## Ti₂GeSi₃(110) slab [C222₁, no. 20], d_slab = 11.9 Å
DFT (PBEsol) results
work function: 4.81 eV

## Pb₄AuRh(100) slab [I422, no. 97], d_slab = 14.2 Å
DFT (PBE) results
work function: 3.73 eV